At the HSE06 on r2SCAN geometries level, an In atom (neighbours O at 2.05, 2.05, 2.09, 2.13 and 2.46 Å; nearest metal In at 3.28 Å; 4.41 Å from the defect) at interstitial H (charge 0; as H on metal; nearest metals Zn at 1.8 Å, In at 2.2 Å, In at 3.0 Å, Zn at 3.1 Å and Zn at 3.3 Å) in low-density amorphous structure of InGaZnO4 at 5.53 grams per cubic centimetre (remark: a learned potential made the glass; the structure isn't a minimum in HSE06; this method's Ga and In couplings were 30 to 70% too small in two measured radicals; the isotropic part lacks core polarization; this form is never the stable one in HSE06) shows an isotropic ¹¹⁵In hyperfine coupling of -78.2 MHz, a principal ¹¹⁵In hyperfine value (smallest in size) of -73.3 MHz, a principal ¹¹⁵In hyperfine value (middle in size) of -80.1 MHz and a principal ¹¹⁵In hyperfine value (largest in size) of -81.4 MHz.